Calculated properties

According to HSE06-D3(BJ)//r2SCAN+rVV10, the ligand transfer F* + SiFCl3 → Cl* + SiF2Cl2, which hands Cl to a top Li atom (originally bonded to 5 F) on LiF(100) facet (1.18 nm^2 surface supercell) (remark: r2SCAN+rVV10 missed its lab check on barriers; a lower path may exist; the saddle may be that of another motion) has an E_a from the adsorbed state of 0.80 eV, an energy of the transition state relative to the isolated reactants of 0.20 eV, an E_a,rev (from the adsorbed products) of 0.99 eV and an overall activation barrier including product desorption (maximum energy increase from any state to a subsequent one) of 0.80 eV.
According to rev-vdW-DF2//r2SCAN+rVV10, the etch step (*O)3Si(OH) + HF(g) + NH3(g) → (*O)3SiF + H2O(g) + NH3(g) (HF replacing OH, with NH3 as the proton's relay) on amorphous SiO2 surface bearing 1.4 free OH groups per square nanometer (Si site with initial Si-O bond lengths of 1.62, 1.63, 1.65 and 1.66 Å, cleavage of the 1.62 Å bond, 1.45 nm² surface cell) (remark: r2SCAN+rVV10 missed its lab check on barriers; a lower path may exist; one patch of a glass that a learned potential made; one site of one small amorphous model; the surface is metastable, as it has a lower form) has an E_a (from the adsorbed state) of 0.69 eV, an E(TS) − E(separated reactants) of -0.76 eV, a back-reaction barrier from an intermediate of 0.46 eV and an overall E_a (max. rise from any state to a later one, incl. desorption) of 1.08 eV.
At the rev-vdW-DF2//r2SCAN+rVV10 level, the reaction O-H* + SiMe4 → O-SiMe3* + CH4 (first ligand exchange) on hydroxylated α-Al2O3 (0001) with a bridging OH density of 15.3 nm⁻² (slab area 1.37 nm² per cell) (remark: r2SCAN+rVV10 missed its lab check on barriers) shows an activation energy E_a measured from the adsorbed state of 2.29 eV, a ΔE‡ relative to separated reactants of 1.89 eV, an E_a,rev (from adsorbed products) of 1.70 eV and an overall E_a (max. rise from any state to a later state, incl. desorption) of 2.30 eV.
At the rev-vdW-DF2//r2SCAN+rVV10 level, the etch step (*N)2SiF2 + HF(g) + H2O(g) → (*N)SiF3 + *NH + H2O(g) (HF breaking the Si-N back bond, with H2O as the proton's relay; once the site has reacted with 1 HF; the site also has a dative bond to *NH2) on β-Si3N4(0001) with 6.0 OH and 6.0 NH per nm² (1.50 nm² cell) (remark: r2SCAN+rVV10 missed its lab check on barriers; a lower path may exist; the saddle may be that of another motion; the surface is metastable, as it has a lower form) shows an E_a (from the adsorbed state) of 1.43 eV, an E(TS) − E(separated reactants) of -0.01 eV, a reverse barrier height measured from the adsorbed product state of 1.12 eV and an overall E_a (max. rise from any state to a later one, incl. desorption) of 1.43 eV.
At the HSE06-D3(BJ)//r2SCAN+rVV10 level, the reaction SbH3(g) → SbH2* + H* (dissociative adsorption; SbH2 goes to the In atom and H to the As atom) at two bonded surface atoms (bare In and bare As) on clean InAs(110) (1.57 nm² cell) (remark: r2SCAN+rVV10 missed its lab check on barriers) shows an E_a from the adsorbed state of 1.09 eV, an apparent activation energy (TS relative to the separated reactants) of 0.28 eV and a reverse activation barrier E_a(rev) of 1.08 eV.
According to RPBE//r2SCAN+rVV10, the etch step *Ga + *OH + HF(g) + NH3(g) → *Ga-F + H2O(g) + NH3(g) (HF turning OH into H2O, with NH3 as the proton's relay) on GaN(0001), with OH on three in four of the top Ga atoms and H2O on the rest (1.05 nm² cell) (remark: not checked against measurements; a barrierless path may exist; a higher saddle may lie on the way; the polar slab has an unscreened field; the saddle covers only a later part of the step; the saddle may be that of another motion; the surface is metastable, as it has a lower form) has a ΔE‡ relative to the initial state of 0.60 eV, an energy of the transition state relative to the isolated reactants of -0.01 eV and an overall activation barrier including product desorption (maximum energy increase from any state to a subsequent one) of 0.60 eV.
At the r2SCAN+rVV10 level, the reaction Si2H5* → SiH2* + SiH3* (decomposition of an adsorbed fragment; the group's SiH3 moves to a surface Ge atom that is bonded to its site, and its Si atom bonds to a surface Ge atom that is bonded to its site) at neighbouring atoms of two dimers in one row (Ge-Si2H5 and Ge-H) on Ge(001)-(2×1), bare except at the reaction site (periodic surface cell, 2.56 nm²) (remark: this method missed its lab check on barriers; a state with two lone dangling bonds may have a lower, spin-polarized form) shows an activation barrier of 0.51 eV and a reverse activation barrier E_a(rev) of 0.50 eV.
At the HSE06-D3(BJ)//r2SCAN+rVV10 level, the reaction C (second layer) + Si (top layer) → C (top layer) + Si (second layer) (direct exchange between the top two layers; the two bonded atoms swap places directly, with no adatom or vacancy to help) on clean strained-Si (001) surface (2×1, +3.0% in-plane strain) (periodic surface cell, 2.51 nm²) (remark: not checked against measurements; a bare dimer is flat rather than buckled in some state; a structure isn't fully relaxed; its electronic state is in doubt; on this stretched face a flat dimer may be lower; the path was followed in a higher electronic state; the reference surface relaxed to a lower form; the surface rearranged as it relaxed) shows an activation barrier of 1.37 eV.
At the HSE06-D3(BJ)//r2SCAN+rVV10 with a CCSD(T) cluster correction level, the etch step (*Si)SiCl3 + Br(g) → *Si• + SiBrCl3(g) (Br• breaking the last Si-Si back bond; once the site has reacted with 2 Cl2) on Cl-terminated Si(100)-(2×1), one Cl per dimer atom (1.18 nm^2 surface supercell) (remark: this method missed its lab check on barriers; a lower path may exist; includes the strain of a crowded layer; semilocal DFT tends to lower or remove radicals' barriers) shows an E_a from the adsorbed state of 0.84 eV.
According to HSE06-D3(BJ)//r2SCAN+rVV10, the reaction F* + H* → HF(g) (recombinative desorption) at facing atoms of two dimer rows (Ge-F and Sn-H) on Ge(001)-(2×1), bare except at the reaction site (periodic surface cell, 2.56 nm²) (remark: r2SCAN+rVV10 missed its lab check on barriers) has an activation barrier of 1.51 eV and an activation energy of the reverse reaction starting from the adsorbed products of 1.07 eV.
At the ωB97M-V//r2SCAN+rVV10 level, the etch step CF3I(g) → CF3 (on 1 O) + I (on 2 Hf), with the surface's O-Hf and Hf-O formed, and O-Hf and Hf-O parted (CF3I breaking its C-I bond) on uncovered monoclinic HfO2 (001) (1.06 nm^2 surface supercell) (remark: not checked against measurements; the surface is metastable, as it has a lower form) shows an E_a from the adsorbed state of 2.02 eV, an energy of the transition state relative to the isolated reactants of 1.27 eV, a barrier height for the reverse reaction of 4.58 eV and an overall energy barrier (largest energy rise from any state to any later state) of 2.02 eV.
At the PBE0-D3(BJ) on r2SCAN+rVV10 geometries level, the reaction Sn-O + H2O → Sn-OH + H-O of one molecule with one Sn-O bond in amorphous ZnSnO3 (at one 2.02 Å bond picked for a low transition state, with the attacked Sn bonded to 5 O, and the leaving O to 1 Zn and 2 Sn at angles of 117° and 141° to the bond) (remark: barely checked against measurements; a learned potential made the glass; other bonds change too; probably about 0.2 eV too low, to judge by coupled cluster on molecules; the search is unsure in glasses with a metal; includes the molecule's move from another atom, where it may react more easily) shows an activation energy relative to the molecule's lowest-energy state next to the bond of 0.39 eV.